DFT results

* tetragonal Cd₂ZnS₃ (space group I4̄m2), ε_[100] = +2%, uniaxial: Stillinger-Weber (force field) strain energy Es 3.050 meV per atom, axial stress under uniaxial loading (tensile positive) 2.115 GPa
* monoclinic ordered Ge₀.₂₅Si₀.₇₅O₂ (space group P2/m), (001) biaxial strain, ε = -1%: PET-OMat-S (machine-learned potential) strain energy Es 2.836 meV per atom, average in-plane stress (tensile positive) -5.509 GPa
* beta-NaS (space group P63/mmc), +1% uniaxial strain along [0001]: PBE strain energy Es 0.226 meV per atom, axial stress under uniaxial loading (tensile positive) 0.443 GPa
* Al2PAs (space group R3m), +2% biaxial strain in the (0001) plane, other dimensions held: PBEsol strain energy Es 9.924 meV per atom, average in-plane stress (tensile positive) 3.583 GPa
* rhombohedral Co₂PtNi₂ (space group R3m), (0001) biaxial strain, ε = -1.2%: EAM (force field) strain energy Es 3.527 meV per atom, average in-plane stress (tensile positive) -4.138 GPa
* cubic TiW (space group Pm3̄m), uniaxial [111] strain of +2.4%, laterally clamped: EAM (force field) strain energy Es 11.38 meV per atom, axial stress under uniaxial loading (tensile positive) 8.924 GPa
* monoclinic ordered Mg₀.₅Zn₀.₅O (space group Cm), (001) biaxial strain, ε = -2%: rigid-ion Morse (force field) strain energy Es 5.123 meV per atom, average in-plane stress (tensile positive) -3.571 GPa
* monoclinic Ta₃VO₈ (space group P2/m), (001) biaxial strain, ε = +2%: CHGNet 0.3.0 (machine-learned potential) strain energy Es 3.213 meV per atom, average in-plane stress (tensile positive) 2.068 GPa
* G-phase Zr₆Co₇Al₁₆, uniaxial [001] strain of +1%, laterally clamped: PET-MAD-S 1.6 (machine-learned potential) strain energy Es 0.918 meV per atom, axial stress under uniaxial loading (tensile positive) 1.932 GPa
* monoclinic ordered Ge₀.₅Si₂.₅N₄ (space group Pm), (100) biaxial strain, ε = -2.25%: MACE-MPA-0 (machine-learned potential) strain energy Es 15.95 meV per atom, average in-plane stress (tensile positive) -10.73 GPa
* Sc₂Se₂Te, 2D sheet, in-plane εxx = εyy = +1.5%: PET-MAD-S 1.6 (machine-learned potential) strain energy Es 4.063 meV per atom, average in-plane stress (tensile positive) 1.532 N/m
* CuInTe2 (space group C2/m), -1% biaxial strain in the (100) plane: MACE-MPA-0 (machine-learned potential) strain energy Es -0.381 meV per atom, average in-plane stress (tensile positive) -0.193 GPa